First-principles data

When the gas-phase dissociative ionization e⁻ + C2H5I → CH2ICH2 + H⁺ + 2 e⁻ (parent molecule: iodoethane) is calculated with CCSD(T)//ωB97X-D3(BJ), the thermochemical threshold at 0 K is 17.69 eV.

When the reaction Ru(C5H5)(C5H4)* + H2 → RuH(C5H4)* + CpH on Cu2O(100) with 5.6 bridging OH per nm² (a model of copper's native oxide), carrying the product of RuCp2 → C10H9Ru* + H* (by C-H scission, and then H2O leaves to the gas, taking the surface's OH with it) (10 Pa gas pressure, 1.43 nm² cell) is calculated with transition-state theory on optB88-vdW//r²SCAN+rVV10 (remark: not checked against measurements; the precursor's own reaction is doubtful), the log10 of the site-normalized net reaction rate in s⁻¹ at 150 °C, with competing channels neglected is -21.2, the log10 of the site-normalized net reaction rate in s⁻¹ at 250 °C, with competing channels neglected is -15.7, the log10 of the site-normalized net reaction rate in s⁻¹ at 350 °C, with competing channels neglected is -12.0 and the log10 of the site-normalized net reaction rate in s⁻¹ at 450 °C, with competing channels neglected is -9.3.

We ran HSE06-D3(BJ) on the band of the Si-N stretch of NH2 bonded to Si (mixed with the motion of the slab's own bonds; rock of NH2 bonded to Si; 2 modes per cell) at the reacting site before the step N-H* + HfCl4 → N-HfCl3* + HCl on NH2-functionalized (101) face of α-cristobalite SiO2 (4.9 groups/nm²) (lateral cell size 1.6 nm²) (remark: not checked against measurements; one of several forms of this termination) and found that its IR intensity per cell with the field normal to the surface is 150 km/mol.

We ran ωB97X-D3(BJ) on gaseous RhH(PF3)3⁺ (doublet, cation of: hydridotris(trifluorophosphine)rhodium) and found that its zero-point energy is 1.118 eV.

When the gas-phase dissociative electron attachment e⁻ + Mg(NEtMe)(OH) → Mg(NEtMe)⁻ + OH is calculated with CCSD(T)//ωB97X-D3(BJ) (remark: not checked against measurements), the thermochemical threshold at 0 K is 3.61 eV.

When the reaction of [B(OH)3] with C2H4O2 in water to give [B(C2H3O2)(OH)2] and H2O (ligand, in any protonation state: acetate) is calculated with r²SCAN-D4/SMD//B3LYP-D4 with 12 explicit outer waters (remark: not checked against measurements, and ωB97M-V/SMD's mean absolute error on binding constants is 1.8 log units), the log K at 25 °C is -6.2.

When ZrB2 [P6/mmm] (AlB2 prototype, fully relaxed shear in the (11-22)[-1-123] slip system) is calculated with DFT (PBEsol) (remark: the same calculation in r2SCAN missed its lab check), the ideal shear strength (ISS) taken as the first peak in true stress is 42.6 GPa.

When SiHCl adsorbed on Si-terminated NbSi2(10-12) is calculated with RPBE//rev-vdW-DF2 (remark: the same calculation in rev-vdW-DF2 missed its lab check), the reaction energy to form it from the gases SiH4, HCl and H2 is -1.16 eV.

When t-phase ZrO2 (space group P42/nmc) with 25 cation% Sn (fully relaxed, single Zr24Sn8O64 SQS) is calculated with r2SCAN meta-GGA (remark: the same calculation in r2SCAN+rVV10 missed its lab check; the tetragonal cell is distorted, and is tetragonal only on average; linear only in small fields), the direction-averaged clamped-strain static permittivity is 48.5, the lowest eigenvalue of the clamped static dielectric tensor is 17.8, the intermediate principal static dielectric constant at constant strain is 49.8 and the highest principal static relative permittivity at constant strain is 77.8.

When one NH3 molecule in Si42C10O64 model of amorphous silicon oxycarbide containing 9 at.% carbon and no hydrogen is calculated with transition-state theory on r²SCAN on r²SCAN+rVV10 geometries (remark: not checked against measurements; the glass is a bond-switching model; may hold only below about 10^-3 Pa; for the intact gas, which may also react with the glass; uncertain by an order of magnitude or more; a real film may be far more permeable; in some cells a lower path may be missing), the log10 of the permeability coefficient in mol/(m·s·Pa) at infinite dilution and 25 °C, median over 5 simulation cells is -24.8.

We ran rev-vdW-DF2 on the (211) surface of IrAl [Pm-3m] (remark: not checked against measurements) and found that its specific surface energy is 2.35 J m-2.

When Br migration by the interstitial mechanism in zinc-blende SiGe [F-43m] (an ordered alloy, path: the lowest for long-range travel, charge -1) is calculated with r2SCAN meta-GGA (remark: not checked against measurements), the migration energy barrier is 1.35 eV.

When free-standing monolayer arsenene (buckled honeycomb) is calculated with HSE06 hybrid DFT (remark: such values missed their lab check), the VBM relative to the vacuum level is -5.86 eV.

We ran optB88-vdW//rev-vdW-DF2 on RuO(chd)* dissociation to RuO* + chd* on the (0001) surface of ruthenium (chd: 1,3-cyclohexadiene) (remark: this method puts whole depositions too far uphill) and found that its ΔE of reaction with adsorbates at infinite separation is 0.20 eV.

When the reaction MoO2Cl2 → MoO2Cl* + Cl* (dissociative adsorption) on bare rutile SnO2(110) (1.29 nm² slab cell) is calculated with r²SCAN+rVV10 (remark: sensitive to the slab's thickness), the ΔE_ZPE of adsorption, prior to reaction is 0.04 eV and the ΔZPE of reaction (separated reactants → product) is 0.03 eV.

When the reaction Si-O + H2O → Si-OH + H-O of one molecule with one Si-O bond in amorphous Na2Si2O5 (lowest found in a search over such bonds) is calculated with PBE0-D3(BJ) on r²SCAN+rVV10 geometries (remark: the same calculation in r2SCAN+rVV10 missed its lab check on reaction energies; a learned potential made the glass; the search is unsure in glasses with a metal), the reaction energy ΔE referenced to the isolated molecule and the bare glass, negative if favorable is -1.34 eV.